At the PET-MAD-S 1.6 (machine-learned potential) level, Na4Br3Cl [#221] shows an enthalpy of mixing ΔH_mix from the Fm-3m end members NaBr and NaCl of 9.549 meV/atom.